First-principles data

At the r2SCAN+rVV10 level, Mn2TeSe3 (Pm) shows an out-of-plane distance between a layer's outermost nuclei of 3.07 Å, an interlayer spacing in the crystal of 5.76 Å and a shortest distance between atoms in adjacent layers of 3.46 Å.
At the RPA+ on r2SCAN's orbitals level, Ar migration by the interstitial mechanism in ZnO (wurtzite, charge 0) (remark: this method missed its lab check) shows a diffusion barrier in the (0 0 1) plane of 0.74 eV.